According to BEEF-vdW, P replacing Te (site 4 of 5) in Ti₃Te₅ in #2 (substituted fraction x = 1/20) has a DOS near E_F (about ±0.4 eV) of 0.722 states/eV per atom.
According to LDA, YCoSn in #62 has a DOS near E_F (about ±0.4 eV) of 0.809 states/eV per atom.
At the PBEsol level, Ir substituting for Co in Mn2CoZn in P4mm (1 in 8) (remark: doubtful) shows a DOS near E_F (about ±0.4 eV) of 1.006 states/eV per atom, a spin polarization P close to the Fermi level of 43.61 %, a M_tot per cell of 11.25 μ_B and a maximum spin magnetic moment on a single atom of 2.325 μ_B.
According to r2SCAN+SOC, La replacing Hf (next to 3 S and 3 Se) in Hf₄S₄SeTe₃ in #156 (substituted fraction x = 1/12) has a DOS near E_F (about ±0.4 eV) of 0.200 states/eV per atom.
According to HSE12s, Pd replacing Pt in Cu3Au-type PtCu₃ (substituted fraction x = 1/8) has a DOS near E_F (about ±0.4 eV) of 0.233 states/eV per atom.
At the r²SCAN level, LaZnAl in P4/nmm shows a DOS near E_F (about ±0.4 eV) of 0.714 states/eV per atom.
At the r2SCAN+rVV10 level, Cl replacing Te (site 1 of 7) in TiMo₃STe₇ in #6 (substituted fraction x = 1/14) shows a DOS near E_F (about ±0.4 eV) of 0.536 states/eV per atom.
According to PBEsol, Ge replacing C (next to 6 Ti) in Ti₃TaC₂ in #166 (substituted fraction x = 1/8) has a DOS near E_F (about ±0.4 eV) of 0.690 states/eV per atom.
At the BEEF-vdW level, Y substituting for Sr (12-fold site) in Sr3Zn2Sn2 in C2/m (1 in 15) shows a DOS near E_F (about ±0.4 eV) of 0.494 states/eV per atom.
At the BEEF-vdW level, a neutral missing Pt atom (site 3 of 3) in BaPt₃ in #12 (36 atoms/cell) shows a DOS near E_F (about ±0.4 eV) of 0.581 states/eV per atom.
At the PBEsol level, Ta₃Mo₃CN₃ in #99 shows a DOS near E_F (about ±0.4 eV) of 0.412 states/eV per atom.
According to r²SCAN, a neutral missing Zr atom (14-fold site) in Zr₆PdBi₂ in #157 (27 atoms/cell) has a DOS near E_F (about ±0.4 eV) of 0.807 states/eV per atom.